Computed values

1. molybdenum diselenide (MoSe$_{2}$), two-dimensional structure: hybrid DFT (HSE06) E$_{vac}$ − E$_{CBM}$ 3.64 eV
2. gallium oxide (Ga$_{2}$O$_{3}$), thin (100)-oriented layer, about 12 Å thick, with aluminum in place of the outermost gallium: RPBE+D3 E$_{vac}$ − E$_{CBM}$ 4.16 eV
3. ordered CaSn$_{0.5}$Ge$_{0.5}$ (010) in Amm2, 4.6 Å thick film: DFT (r2SCAN) E$_{vac}$ − E$_{CBM}$ 2.67 eV
4. hexagonal lanthanum oxide (0001) in P$\bar{3}$m1, 12.1 Å thick film: PBEsol+D3(BJ)+SOC E$_{vac}$ − E$_{CBM}$ 1.59 eV [observed: La2O3 (P-3m1): electron affinity = 1.9 eV]
5. ordered InP$_{0.2}$As$_{0.8}$ (11$\bar{2}$0) in R3m, 8.6 Å thick film: WC E$_{vac}$ − E$_{CBM}$ 3.93 eV
6. HSi$_{3}$, two-dimensional structure, F-terminated in place of the outermost H: DFT (PBEsol) E$_{vac}$ − E$_{CBM}$ 5.82 eV
7. SnGeSeO3, sheet: PW91 E$_{vac}$ − E$_{CBM}$ 4.71 eV
8. Ba2Sn in Pnma, (010) surface, 11.4 Å film: DFT (LDA) E$_{vac}$ − E$_{CBM}$ 2.47 eV